Calculated properties

KHClI (space group Pm) by LDA (remark: doubtful) → hole mass (harmonic mean over directions) 1.408 m_e
MgCa3Se4 (space group Pm-3m) by PBEsol → hole mass (harmonic mean over directions) 0.325 m_e, shear modulus (Hill average) 35.51 GPa, Young's modulus (Hill average) 87.47 GPa, highest zone-centre vibration of the computed cell 218.4 cm⁻¹, energy of mixing from MgSe and CaSe in the Fm-3m structure 39.24 meV/atom, Poisson's ratio (Hill average) 0.232
W2Sr3O9 (space group R-3m) by r2SCAN (remark: doubtful) → hole mass (harmonic mean over directions) 1.494 m_e
SnCaP2O8 (space group C2/m) by r2SCAN (remark: doubtful) → hole mass (harmonic mean over directions) 2.037 m_e
Al4GaInP6 (space group P3m1) by PBEsol → hole mass (harmonic mean over directions) 0.375 m_e, shear modulus (Hill average) 42.34 GPa, Young's modulus (Hill average) 108.4 GPa, elastic constant C11 143.9 GPa, elastic constant C12 57.00 GPa
Mg2GeO4 (space group Fddd) by r2SCAN → hole mass (harmonic mean over directions) 1.514 m_e
CuLa2LiO2Se2 (space group P-4m2) by rMS-RPBEl → hole mass (harmonic mean over directions) 0.693 m_e
Pb2ZnO2BrCl (space group Cm) by r2SCAN → hole mass (harmonic mean over directions) 0.939 m_e
SrCu2S2 (space group I4/mmm) by optPBE-vdW (remark: doubtful) → hole mass (harmonic mean over directions) 1.439 m_e
Li4Cs2Br3Cl3 (space group I222) by HISS+SOC (remark: doubtful) → hole mass (harmonic mean over directions) 2.022 m_e
GaNa4Br5 (space group I4/m) by TASK → hole mass (harmonic mean over directions) 0.656 m_e
InAsS3Se (space group P1) by PBEsol (remark: doubtful) → hole mass (harmonic mean over directions) 0.952 m_e
LaPO4 (space group I41/a) by rMS-RPBEl → hole mass (harmonic mean over directions) 2.752 m_e
Ga5As4Sb (space group I-4m2) by r2SCAN → hole mass (harmonic mean over directions) 0.097 m_e
AlLaPAs (space group Cm) by r2SCAN → hole mass (harmonic mean over directions) 0.643 m_e
Li2SiN2 (space group I4/mmm), on the lattice of Li2CN2 by AM05 (remark: doubtful) → hole mass (harmonic mean over directions) 1.483 m_e
Ba4O3 (space group P-43m) by AM05 (remark: doubtful: the gap is so narrow that the bands may be inverted) → hole mass (harmonic mean over directions) 0.501 m_e
SrBa3Br4I4 (space group I4mm) by TASK → hole mass (harmonic mean over directions) 1.147 m_e
MgNa2GeTe4 (space group I-42m) by HISS (remark: doubtful) → hole mass (harmonic mean over directions) 0.636 m_e
LuCN2F (space group Cmcm) by r2SCAN → hole mass (harmonic mean over directions) 0.929 m_e, shear modulus (Hill average) 59.48 GPa, Young's modulus (Hill average) 149.0 GPa, Poisson's ratio (Hill average) 0.253, longitudinal speed of sound in a polycrystal 5.106 km/s
LiMgBi (space group R-3m) by r2SCAN → hole mass (harmonic mean over directions) 0.192 m_e, shear modulus (Hill average) 23.15 GPa, Young's modulus (Hill average) 55.94 GPa, Poisson's ratio (Hill average) 0.208, longitudinal speed of sound in a polycrystal 3.509 km/s
TaSc2AsO8 (space group Cmmm) by N12 → hole mass (harmonic mean over directions) 2.344 m_e
Al2In2CaBaTe8 (space group P422) by r2SCAN → hole mass (harmonic mean over directions) 0.625 m_e, highest zone-centre vibration of the computed cell 323.3 cm⁻¹, energy of mixing from BaInAlTe4 and CaInAlTe4 in the P4/nbm structure 3.152 meV/atom
MgLiRbTe2 (space group I-4m2) by PBEsol → hole mass (harmonic mean over directions) 0.754 m_e, shear modulus (Hill average) 10.42 GPa, Young's modulus (Hill average) 26.51 GPa, elastic constant C11 44.54 GPa, elastic constant C12 7.44 GPa
BeAl2Te3Se (space group P1) by r2SCAN (remark: doubtful) → hole mass (harmonic mean over directions) 0.539 m_e
CuCNO (space group P63mc) by TASK (remark: doubtful) → hole mass (harmonic mean over directions) 2.147 m_e
BiSbNb2O8 (space group I-4) by r2SCAN → hole mass (harmonic mean over directions) 1.601 m_e, highest zone-centre vibration of the computed cell 775.1 cm⁻¹
TiHfMg2O6 (space group R3) by r2SCAN (remark: doubtful: two programs disagree under PBEsol) → hole mass (harmonic mean over directions) 2.745 m_e
Co4P4SeS3 (space group R3) by LDA → hole mass (harmonic mean over directions) 0.487 m_e
TlCs4ICl4 (space group I4/m) by r2SCAN+SOC (remark: doubtful) → hole mass (harmonic mean over directions) 0.612 m_e
SrBaLi2Sb2 (space group P-3m1) by WC → hole mass (harmonic mean over directions) 0.183 m_e
CsGaF4 (space group P4/mmm) by PBEsol → hole mass (harmonic mean over directions) 2.201 m_e, shear modulus (Hill average) 28.70 GPa, Young's modulus (Hill average) 73.65 GPa, elastic constant C11 166.5 GPa, elastic constant C12 22.51 GPa